WC gives the Mg-Pt-Ag compound MgPt₅Ag₂ (No. 139) (remark: doubtful: it includes the strain energy of another functional's geometry) an E_f of -0.26 eV/atom.
r2SCAN meta-GGA gives a neutral Cu-site vacancy (site 4 of 6) in Cu-Al compound Cu₉Al₄ (No. 215) (52-atom host supercell) an average outward movement of the atoms coordinating the defect site of -0.064 angstrom and a maximum atomic displacement in the host lattice of 0.241 angstrom.
r2SCAN meta-GGA predicts that the (110) surface of TiVCoAl (F-43m) (4.2 Å film) has a work function φ of 4.06 eV.
DFT-LDA gives the Pb₃Sn₃S₂Se₄(101̄0) surface (No. 164) (7.3 Å thick) an electron affinity (EA) of 4.53 eV.
PBEsol+DMFT predicts that a neutral Si-on-Ta antisite defect (site 2 of 2) in Ta₂TiSi₃C₆ (No. 156) (36-atom host supercell) has a largest long-lived d-shell local moment in the paramagnetic state of 0.087 μB and a maximum equal-time d-shell moment of 1.465 μB.
rVV10 gives a two-dimensional (2D) nanosheet of indium aluminum chloride InAlCl₆ (No. 5) (1L) an electron affinity (EA) of 4.42 eV.
r2SCAN meta-GGA gives B at the C position (site 3 of 4) in TaSi₃C₄ (No. 156) (on 1 of 16 sublattice sites) (remark: doubtful: the average over energy may be far from the value at the Fermi level itself, and can even change the other way) an electronic DOS in a window of about ±0.4 eV centered on the Fermi energy of 0.207 states/eV per atom.
r2SCAN meta-GGA gives Ti at the Sn position in calcium bismuth tin oxide CaBi₂SnO₆ (No. 146) (on 1 of 4 sublattice sites) a substitution energy of -4.48 eV.
HSE06 hybrid DFT predicts that Sn at the In position (site 1 of 4) in indium gallium aluminum antimonide In₄GaAlSb₆ (No. 5) (x_Sn = 8.33%) has an electronic DOS in a window of about ±0.4 eV centered on the Fermi energy of 0.354 states/eV per atom.
DFT (PBEsol) predicts that La substituting for Ba (14-fold site) in Ba5P4 (Cmce) (1 in 20) has a total spin moment per cell of 1 μB and a largest single-site spin moment (m_max) of 0.203 μB.
HSE06 hybrid DFT predicts that Mg at the In position (site 1 of 2) in Sc-Ti-In compound Sc₁₂TiIn₃ (No. 123) (on 1 of 6 sublattice sites) has an electronic DOS in a window of about ±0.4 eV centered on the Fermi energy of 1.014 states/eV per atom.
r2SCAN meta-GGA gives a neutral Sn-on-Ir antisite defect (site 1 of 3) in lanthanum iridium tin germanide La₂Ir₄Sn₃Ge (No. 115) (30-atom host supercell) an electronic DOS in a window of about ±0.4 eV centered on the Fermi energy of 0.536 states/eV per atom.
DFT (PBEsol) gives Sb at the Cd position (site 2 of 2) in CdZnSeTe (No. 6) (on 1 of 8 sublattice sites) a theoretical largest eigenvalue gap in the neighborhood of the Fermi level of 0.806 eV and a theoretical energy separation between the highest filled and lowest empty states of 0.000 eV.
DFT (PBEsol) predicts that the magnesium titanium oxide MgTi₃O₆ (No. 148) has a G_VRH of 83.00 GPa, a Young's modulus (Voigt–Reuss–Hill average) of 211.2 GPa, a C11 of 308.6 GPa, a C12 of 101.8 GPa, a C13 of 87.47 GPa and a C33 of 236.0 GPa.
r2SCAN meta-GGA gives the Ca₂YAu₂AgIn₃(010) surface (No. 38) (20.3 Å thick) a γ_surf of 0.99 J m⁻².
r2SCAN meta-GGA predicts that Al at the Sn position in SnGe₅Si₂ (No. 82) (on 1 of 5 sublattice sites) has a substitution energy of 0.08 eV.